formula  symmetry  functional  result
monoclinic Cu$_2$AlGaI$_8$  C2  Hartree-Fock  Voigt–Reuss–Hill shear modulus 2.88 GPa; isotropic Young's modulus in the Voigt–Reuss–Hill (VRH) scheme 6.87 GPa; ω$_{max}$(Γ) of the simulation cell 342.0 cm-1; enthalpy of mixing ΔH$_{mix}$ from the I$\bar{4}$ end members CuGaI$_4$ and CuAlI$_4$ -0.002 meV/atom; Voigt-Reuss-Hill Poisson ratio ν$_{VRH}$ 0.192; longitudinal sound speed in the polycrystalline material 1.502 km s⁻¹
BeHgTe4Zn2  No. 115  r2SCAN  average volume per atom 29 Å³/atom
tetragonal HfW$_2$N  P4/nmm  MACE-MPA-0 (machine-learned potential)  average volume per atom 14 Å³/atom
tetragonal Zn$_5$S$_4$Te  I$\bar{4}$  SevenNet-l3i5 (machine-learned potential)  stiffness matrix element C44 35.36 GPa; Voigt-Reuss-Hill Poisson ratio ν$_{VRH}$ 0.324; longitudinal sound speed in the polycrystalline material 4.695 km s⁻¹; polycrystalline shear wave velocity 2.398 km s⁻¹; Debye temperature from elastic wave velocities 285.7 K
tetragonal Au$_4$ZnGe$_2$  P4/mmm  PBEsol  lowest zone-center optical phonon frequency (negative if imaginary) 17.66 cm-1
Ta2MnRu  Fm-3m  rMS-RPBEl  average volume per atom 15 Å³/atom
rhombohedral Sb$_4$SeTe$_5$  R$\bar{3}$m  LDA  E$_{form}$ -0.1 eV per atom
ScZrAl  I4mm  HSE06  computed energy gap 0.0 eV